Computed values

[HSE06-D3(BJ)//r²SCAN+rVV10] amorphous Si3N4 with 4.3 NH2 and 4.3 NH per nm², reaction [C5H7O2]* + Hf(MeCp)2Me2 → Me* + [C5H7O2]Hf(MeCp)2Me (Hf(MeCp)2Me2 = dimethylbis(methylcyclopentadienyl)hafnium) at a full inhibitor layer of acetylacetone (enol) (bound by Hacac + NH2* → C5H7O2* + NH3; 3.4 per nm²), less one molecule per cell,, 1.16 nm² cell (remark: not checked against measurements; from a constrained structure, not a true saddle; its edge-sharing tetrahedra may be unusually reactive; one patch of a glass that a learned potential made; the slab has a lower form): saddle-point energy relative to the isolated reactants = 3.42 eV, activation barrier relative to the adsorbed state = 4.36 eV
[r²SCAN+rVV10] Ru (0001), bare, reaction RuCp2 → C10H9Ru* + H* (by C-H scission; RuCp2 = bis(cyclopentadienyl)ruthenium), A = 1.01 nm² per cell (remark: this method missed its lab check on barriers; a higher saddle may lie on the way): saddle-point energy relative to the isolated reactants = -2.08 eV
[r²SCAN+rVV10] silanol-terminated SiO2(101) in the α-cristobalite structure, αOH = 4.9 OH/nm² (single silanols only), reaction O-Sn(NMe2)3* + OH → O-Sn(NMe2)2(OH)* + NMe2 (ligand's substitution by a radical; following O-H* + Sn(NMe2)4 → O-Sn(NMe2)3* + HNMe2; the grafted Sn is bonded to one O of the surface), A = 1.63 nm² per surface cell (remark: not checked against measurements; the saddle may be that of another motion): energy of the transition state above the separated reactants = -1.91 eV, Eb,rev referenced to the adsorbed products = 0.13 eV